As measured, Fe3Al (Fm-3m) has a band gap of 0 eV (metallic, no gap). At the DFT-r2SCAN level, L12 Fe3Al (space group Pm-3m) shows a calculated band gap of 0.00 eV.
At the HISS+SOC level, rhombohedral Ta2V3W (space group R-3m) ((11-20)-plane biaxial strain: +2%, cell clamped out of plane) shows a calculated band gap of 0.00 eV.
At the WC level, ZnPbF6 (space group P-3) shows a calculated band gap of 1.05 eV.
At the DFT-HSE06 level, Tl2MnSiS4 (space group I-42m) shows a calculated band gap of 1.48 eV.
At the PBEsol+D3(BJ) level, tetragonal Ba2Lu2O5 (space group P4/mmm) (pressurized to 20 GPa) shows a calculated band gap of 1.65 eV.
According to DFT-r2SCAN, trigonal ordered Mg0.5Hg0.5S (space group P3m1) has a calculated band gap of 1.16 eV.
At the DFT-r2SCAN level, monoclinic Ca4Ir2Pt2AlGa (space group C2) shows a calculated band gap of 0.00 eV.
At the M05 level, orthorhombic ordered PbS0.75Se0.25 (space group Amm2) shows a calculated band gap of 2.14 eV.
According to DFT-r2SCAN, orthorhombic yttrium monocarbide (space group Cmcm) (at the lattice parameters of YB) has a calculated band gap of 0.00 eV.
According to PBEsol+DMFT, hexagonal Mn6BGe2 (space group P-62m) (uniaxial [11-20] strain of +1.5%, laterally clamped) has a calculated band gap of 0.00 eV.
According to CAM-B3LYP, CaAlF5 (space group Immm) (on the lattice of CaCoF5) has a calculated band gap of 12.06 eV.
According to DFT-HSE06, rhombohedral Cu2Cr3SbSe8 (space group R-3m) (120-degree spin ordering) has a calculated band gap of 0.00 eV.
At the DFT-PBEsol level, orthorhombic Pt3Ni4 (space group Immm) (ferromagnetic order) shows a calculated band gap of 0.00 eV.
As measured, Ne (solid) at ambient pressure has a band gap of 21.7 eV (direct). At the HSE06+D3 level, Ne (space group P63/mmc) (at 8 GPa) shows a calculated band gap of 15.98 eV.
At the PBEsol+DMFT level, FePbGe (space group Pbcm) shows a calculated band gap of 0.00 eV.
At the rev-vdW-DF2 level, SbNO2F6 (space group Cmmm) (at 2 GPa) shows a calculated band gap of 3.42 eV.
According to GW (G0W0@r2SCAN), rhombohedral MgCdSeTe (space group R3m) (-2% (10-10) biaxial strain) has a calculated band gap of 2.15 eV.
According to PBE0, triclinic Ag2InAlSSe3 (space group P1) has a calculated band gap of 2.40 eV.
At the DFT-HSE06 level, monoclinic Sr2CaCoS6 (space group P21/c) (at the lattice parameters of Sr2CaIrS6) shows a calculated band gap of 0.15 eV.
At the DFT-HSE06 level, BaSrMg2Si2 (space group P4mm) (-1.2% uniaxial strain along [100]) shows a calculated band gap of 0.00 eV.
At the HSE03 level, orthorhombic AgNa2AsS4 (space group Pmn21) shows a calculated band gap of 2.47 eV.
According to PBE0, tetragonal LiCd2InSe4 (space group I-42m) has a calculated band gap of 2.70 eV.
According to M11-L, MoSi7C8 (space group P3m1) has a calculated band gap of 0.00 eV.
At the r2SCAN+D3(BJ)-ATM level, YScZr6Cu4 (space group I4mm) shows a calculated band gap of 0.00 eV.